Q: What does TASK on r2SCAN geometries give for Te-doped GaAs (F-43m, 8.1×10²⁰ cm⁻³, 3.7% of As sites substituted) (neutral dopants arranged periodically, fixed undoped r2SCAN cell, without spin-orbit interaction) (remark: not checked against measurements; the sampled k-points may miss some valleys)?
A: The electron Fermi energy (E$_F$ − E$_c$) with the donors replaced by host atoms and their electrons compensated by jellium is 0.686 eV.

Task: estimate the LAK on r2SCAN geometries result for Se-doped InP (F-43m, 7.3×10²⁰ cm⁻³, 3.7% of P sites substituted) (periodic dopant array, charge state q = 0, cell fixed to the undoped r2SCAN+rVV10 lattice, no SOC) (remark: not checked against measurements; the Fermi level is uncertain; the sampled k-points may miss some valleys).
Answer: Fermi energy E$_F$ above the conduction-band minimum (CBM) 0.877 eV

Q: What does HSE06 on r2SCAN geometries give for P-doped 3C-SiC (F-43m) with 3.12% of the Si sites substituted (1.5×10²¹ cm⁻³) (neutral dopants arranged periodically, fixed undoped r2SCAN cell, without spin-orbit interaction) (remark: not checked against measurements)?
A: The rigid-band Fermi level above the CBM of the pristine host at the same electron density is 0.658 eV and the electronic density of states at E$_F$ from the undoped band structure, rigidly filled with the same number of conduction electrons is 3.9e+21 per eV per cm³.

Q: What does r2SCAN give for β-Ga2O3 (C2/m) with Cl on 1.67% of the O sites (9.5×10²⁰ cm⁻³) (periodic array of neutral dopants, site beside 3 Ga (1 of them tetrahedral), at the undoped r2SCAN lattice, no spin-orbit coupling) (remark: not checked against measurements)?
A: The rigid-band Fermi level above the CBM of the pristine host at the same electron density is 1.043 eV and the electronic density of states at E$_F$ from the undoped band structure, rigidly filled with the same number of conduction electrons is 1.7e+21 per eV per cm³.

Task: estimate the TASK on r2SCAN geometries result for In2O3 (Ia-3) with Ge on 3.12% of the In sites (9.5×10²⁰ cm⁻³) (periodic array of neutral dopants, site beside 6 O, at the undoped r2SCAN lattice, site symmetry -3, no spin-orbit coupling) (remark: not checked against measurements; another form is close in energy, and other methods may prefer it).
Answer: Fermi energy E$_F$ above the conduction-band minimum (CBM) 1.109 eV

Q: What does LAK on r2SCAN geometries give for Ge-doped GaAs (F-43m, 6.9×10²⁰ cm⁻³, 3.12% of Ga sites substituted) (neutral dopants arranged periodically, fixed undoped r2SCAN cell, without spin-orbit interaction) (remark: not checked against measurements; the sampled k-points may miss some valleys)?
A: The electron Fermi energy (E$_F$ − E$_c$) with the donors replaced by host atoms and their electrons compensated by jellium is 0.592 eV.

Q: What does r2SCAN give for heavily doped InGaZnO$_4$ (R3m) in which 1.4×10²¹ germanium atoms per cm³ replace 11.1% of the indium atoms (crystalline, separate Ga and Zn layers, periodic dopants (q = 0), undoped r2SCAN cell, w/o SOC) (remark: not checked against measurements)?
A: The electron Fermi energy (E$_F$ − E$_c$) with the donors replaced by host atoms and their electrons compensated by jellium is 1.344 eV.

Task: estimate the HSE06 on r2SCAN geometries result for SnO$_2$ (space group P42/mnm) with 3.12% of the Sn atoms replaced by Sb (8.6×10²⁰ cm⁻³) (neutral dopants arranged periodically, fixed undoped r2SCAN cell, without spin-orbit interaction) (remark: not checked against measurements).
Answer: electron Fermi energy (E$_F$ − E$_c$) with the donors replaced by host atoms and their electrons compensated by jellium 1.159 eV

Q: What does HSE06 on r2SCAN geometries give for Ge-doped InAs (F-43m, 6.6×10²⁰ cm⁻³, 3.7% of In sites substituted) (periodic dopant array, charge state q = 0, cell fixed to the undoped r2SCAN+rVV10 lattice, no SOC) (remark: not checked against measurements)?
A: The rigid-band Fermi level above the CBM of the pristine host at the same electron density is 1.391 eV and the electronic density of states at E$_F$ from the undoped band structure, rigidly filled with the same number of conduction electrons is 3.3e+21 per eV per cm³.

Task: estimate the r2SCAN result for C2/m β-Ga$_2$O$_3$ with 8.33% W-for-Ga substitution (3.2×10²¹ dopants per cm³) (r2SCAN cell dimensions of the dopant-free crystal, periodic neutral dopants on 6-coordinate sites with O ligands, local point group m, spin-orbit effects excluded) (remark: not checked against measurements; dopant states pin the Fermi level, so the carrier count is an estimate).
Answer: Fermi energy E$_F$ above the conduction-band minimum (CBM) 0.349 eV

Task: estimate the LAK on r2SCAN geometries result for SiGe (F-43m) with Sb on 1.56% of the Si sites (3.7×10²⁰ cm⁻³) (ordered alloy, periodic array of neutral dopants, at the undoped r2SCAN lattice, no spin-orbit coupling) (remark: not checked against measurements).
Answer: Fermi energy E$_F$ above the conduction-band minimum (CBM) 0.142 eV

Task: estimate the LAK on r2SCAN geometries result for ZnO:B (P63mc, [B] = 1.2×10²¹ cm⁻³, 2.78% of Zn sites) (neutral dopants arranged periodically, fixed undoped r2SCAN cell, without spin-orbit interaction) (remark: not checked against measurements).
Answer: rigid-band Fermi level above the CBM of the pristine host at the same electron density 1.181 eV and electronic density of states at E$_F$ from the undoped band structure, rigidly filled with the same number of conduction electrons 2e+21 per eV per cm³